DFT results

- Ca2Al2O5 (No. 46), vacant oxygen site, 8c lattice site at (0.01, 0.75, 0.24) in reduced coordinates: HSE06 (remark: further charges may be stable) transition level ε(2+/1+) measured from the VBM 3.02 eV, transition level ε(2+/1+) measured down from the CBM 2.33 eV, transition level ε(1+/0) measured from the VBM 3.72 eV, transition level ε(1+/0) measured down from the CBM 1.63 eV
- PdSn0.25Si0.75 (No. 62), disordered solid solution: r2SCAN ΔH_mix 41.1 meV per atom, symmetric Margules parameter W 0.439 eV per shared site, crystallographic density Dx 8.17 g cm⁻³, deviation from Vegard's law, (V − V_Vegard)/V_Vegard 0.7 %